{"compound": "Pb2SnS2Te", "space_group": "P-3m1", "system": "+2.4% uniaxial strain along [0001]", "method": "PET-OMAD-S (machine-learned potential)", "ΔE vs. the undeformed cell [meV/atom]": 1.961, "stress along the uniaxial loading direction (positive for tension) [GPa]": 0.970}
{"compound": "ScIn2AlN4", "space_group": "R3m, rhombohedral", "system": "-1% (0001) biaxial strain", "method": "PBEsol", "ΔE vs. the undeformed cell [meV/atom]": 3.515, "average in-plane stress (σ_xx + σ_yy)/2 (tensile > 0) [GPa]": -4.836}
{"compound": "rutile SnO2", "system": "-1.2% [100] uniaxial strain", "method": "r²SCAN", "ΔE vs. the undeformed cell [meV/atom]": 0.693, "stress along the uniaxial loading direction (positive for tension) [GPa]": -1.493}
{"compound": "Fe3GaAl2", "space_group": "P4/mmm, tetragonal", "system": "-3.6% (001) biaxial strain", "method": "PET-OMat-S (machine-learned potential)", "ΔE vs. the undeformed cell [meV/atom]": 16.32, "average in-plane stress (σ_xx + σ_yy)/2 (tensile > 0) [GPa]": -5.518}
{"compound": "BaSr2ZnSi2O8", "space_group": "P-3m1, trigonal", "system": "-1.5% (11-20) biaxial strain", "method": "PBEsol", "ΔE vs. the undeformed cell [meV/atom]": 4.296, "average in-plane stress (σ_xx + σ_yy)/2 (tensile > 0) [GPa]": -3.630}
{"compound": "WTe2", "space_group": "R3m, rhombohedral", "system": "+1.5% (0001) biaxial strain", "method": "rev-vdW-DF2", "ΔE vs. the undeformed cell [meV/atom]": 4.793, "average in-plane stress (σ_xx + σ_yy)/2 (tensile > 0) [GPa]": 2.104}
{"compound": "InAlPAs", "space_group": "Pmm2", "system": "-2.4% biaxial strain in the (010) plane", "method": "PBEsol", "ΔE vs. the undeformed cell [meV/atom]": 11.82, "average in-plane stress (σ_xx + σ_yy)/2 (tensile > 0) [GPa]": -3.303}
{"compound": "Mo2SSeTe2", "space_group": "R3m", "system": "+1.2% biaxial strain in the (0001) plane", "method": "r2SCAN+rVV10", "ΔE vs. the undeformed cell [meV/atom]": 3.819, "average in-plane stress (σ_xx + σ_yy)/2 (tensile > 0) [GPa]": 2.260}
{"compound": "In5As2Sb3", "space_group": "Imm2, orthorhombic", "system": "-4.5% (001) biaxial strain", "method": "HSE06", "ΔE vs. the undeformed cell [meV/atom]": 31.81, "average in-plane stress (σ_xx + σ_yy)/2 (tensile > 0) [GPa]": -3.655}
{"compound": "CsPbBr3", "space_group": "Cmcm", "system": "+3.6% biaxial strain in the (010) plane", "method": "PBEsol", "ΔE vs. the undeformed cell [meV/atom]": 6.172, "average in-plane stress (σ_xx + σ_yy)/2 (tensile > 0) [GPa]": 0.780}
{"compound": "BaCuAs2", "space_group": "Cmcm, orthorhombic", "system": "(001)-plane biaxial strain: -1.5%, cell clamped out of plane", "method": "PET-MAD-S 1.6 (machine-learned potential)", "ΔE vs. the undeformed cell [meV/atom]": 4.731, "average in-plane stress (σ_xx + σ_yy)/2 (tensile > 0) [GPa]": -2.329}
{"compound": "Al4N3P", "space_group": "Cm, monoclinic", "system": "+0.75% shear deformation between [010] and [100]", "method": "PBEsol", "ΔE vs. the undeformed cell [meV/atom]": 0.183, "tangential stress [GPa]": 0.620}
{"compound": "zincblende AlAs", "system": "+1.5% [110] uniaxial strain", "method": "LAK", "ΔE vs. the undeformed cell [meV/atom]": 1.991, "stress along the uniaxial loading direction (positive for tension) [GPa]": 1.799}
{"compound": "Cd3Se2Te", "space_group": "P3m1, trigonal", "system": "(0001)-plane biaxial strain: +3%, cell clamped out of plane", "method": "rSCAN", "ΔE vs. the undeformed cell [meV/atom]": 16.14, "average in-plane stress (σ_xx + σ_yy)/2 (tensile > 0) [GPa]": 2.807}
{"compound": "Rb2TeO3", "space_group": "P321", "system": "+0.75% biaxial strain in the (0001) plane", "method": "r²SCAN", "ΔE vs. the undeformed cell [meV/atom]": 0.450, "average in-plane stress (σ_xx + σ_yy)/2 (tensile > 0) [GPa]": 0.424}
{"compound": "ZrS3", "space_group": "P21/m, monoclinic", "system": "+2% [100] uniaxial strain", "method": "rVV10", "ΔE vs. the undeformed cell [meV/atom]": 2.307, "stress along the uniaxial loading direction (positive for tension) [GPa]": 1.753}
{"compound": "Sn4Se3Te", "space_group": "R-3m", "system": "-0.75% biaxial strain in the (0001) plane", "method": "PBEsol", "ΔE vs. the undeformed cell [meV/atom]": 0.734, "average in-plane stress (σ_xx + σ_yy)/2 (tensile > 0) [GPa]": -0.574}
{"compound": "Cs2AuCl", "space_group": "Cmcm, orthorhombic", "system": "-1.2% (001) biaxial strain", "method": "PET-OMat-S+D3(BJ) (machine-learned potential)", "ΔE vs. the undeformed cell [meV/atom]": 0.836, "average in-plane stress (σ_xx + σ_yy)/2 (tensile > 0) [GPa]": -0.278}
{"compound": "delafossite YCuO2", "space_group": "R-3m, rhombohedral", "system": "+2% strain along the [11-20] axis, no transverse cell relaxation", "method": "r2SCAN+D3(BJ)", "ΔE vs. the undeformed cell [meV/atom]": 3.575, "stress along the uniaxial loading direction (positive for tension) [GPa]": 3.717}
{"compound": "Al6PAs2Sb3", "space_group": "P3m1", "system": "-1.5% biaxial strain in the (0001) plane", "method": "PBEsol", "ΔE vs. the undeformed cell [meV/atom]": 5.082, "average in-plane stress (σ_xx + σ_yy)/2 (tensile > 0) [GPa]": -2.132}
{"compound": "Ca2AsPS6", "space_group": "R3", "system": "-1% biaxial strain in the (0001) plane", "method": "vdW-DF3-opt2", "ΔE vs. the undeformed cell [meV/atom]": 1.346, "average in-plane stress (σ_xx + σ_yy)/2 (tensile > 0) [GPa]": -0.896}
{"compound": "Pb4S2SeTe", "space_group": "P4mm, tetragonal", "system": "+3% [100] uniaxial strain", "method": "PBEsol", "ΔE vs. the undeformed cell [meV/atom]": 4.276, "stress along the uniaxial loading direction (positive for tension) [GPa]": 1.437}
{"compound": "Ga2Al5As2Sb5", "space_group": "R3m, rhombohedral", "system": "+2.4% [0001] uniaxial strain", "method": "PET-OMat-S (machine-learned potential)", "ΔE vs. the undeformed cell [meV/atom]": 4.762, "stress along the uniaxial loading direction (positive for tension) [GPa]": 2.244}
{"compound": "MgLu2GeO6", "space_group": "R3, rhombohedral", "system": "+2.4% (0001) biaxial strain", "method": "r2SCAN+SOC", "ΔE vs. the undeformed cell [meV/atom]": 15.38, "average in-plane stress (σ_xx + σ_yy)/2 (tensile > 0) [GPa]": 9.057}
{"compound": "CdGaSbSe", "space_group": "R3m, rhombohedral", "system": "(0001)-plane biaxial strain: -3%, cell clamped out of plane", "method": "PBEsol", "ΔE vs. the undeformed cell [meV/atom]": 23.94, "average in-plane stress (σ_xx + σ_yy)/2 (tensile > 0) [GPa]": -4.254}
{"compound": "rhombohedral LaAlO3", "space_group": "R-3c", "system": "+1.6% uniaxial strain along [0001]", "method": "PBEsol", "ΔE vs. the undeformed cell [meV/atom]": 3.080, "stress along the uniaxial loading direction (positive for tension) [GPa]": 5.666}
{"compound": "Mg5ZnO6", "space_group": "P-6m2, hexagonal", "system": "-1% (11-20) biaxial strain", "method": "r²SCAN", "ΔE vs. the undeformed cell [meV/atom]": 1.414, "average in-plane stress (σ_xx + σ_yy)/2 (tensile > 0) [GPa]": -1.917}
{"compound": "cubic Na3Sb", "system": "-1% [001] uniaxial strain", "method": "r²SCAN", "ΔE vs. the undeformed cell [meV/atom]": -0.007, "stress along the uniaxial loading direction (positive for tension) [GPa]": -0.051}
{"compound": "WCoPt", "space_group": "Imm2, orthorhombic", "system": "+2% [010] uniaxial strain", "method": "PET-OMat-S (machine-learned potential)", "ΔE vs. the undeformed cell [meV/atom]": 2.494, "stress along the uniaxial loading direction (positive for tension) [GPa]": 3.063}
{"compound": "R-phase BiFeO3", "system": "+1% (10-10) biaxial strain", "method": "PET-OMat-S (machine-learned potential)", "ΔE vs. the undeformed cell [meV/atom]": 1.200, "average in-plane stress (σ_xx + σ_yy)/2 (tensile > 0) [GPa]": 1.483}
{"compound": "Ti4Pt4In2BiSb", "space_group": "I-4, tetragonal", "system": "+1.5% [110] uniaxial strain", "method": "PET-OMAD-S (machine-learned potential)", "ΔE vs. the undeformed cell [meV/atom]": 2.114, "stress along the uniaxial loading direction (positive for tension) [GPa]": 2.296}
{"compound": "ZnSeF", "space_group": "C2, monoclinic", "system": "(001)-plane biaxial strain: +2.4%, cell clamped out of plane", "method": "MACE-MPA-0+D3(BJ) (machine-learned potential)", "ΔE vs. the undeformed cell [meV/atom]": 3.913, "average in-plane stress (σ_xx + σ_yy)/2 (tensile > 0) [GPa]": 1.221}